First-principles data

* AuGaTe3 (space group P-1), (010) surface, 12.8 Å film: HSEsol (remark: doubtful: it includes the strain energy of another functional's geometry) surface energy 0.21 J m⁻²
* Pb<sub>6</sub>S<sub>2</sub>SeTe<sub>3</sub> (space group #12), (010) face, 13.2 Å film: vdW-DF2 (remark: doubtful: it includes the strain energy of another functional's geometry) surface energy 0.30 J m⁻²
* Cu2GeSe3 (space group Cmc21), S substituting for Se (next to 3 Cu and 1 Ge), 1 in 18: r²SCAN calculated energy gap between occupied and unoccupied states 0.173 eV
* Ag<sub>2</sub>SiAs<sub>2</sub> (space group #122), (110) face, 7.2 Å film: LDA ionisation energy 5.10 eV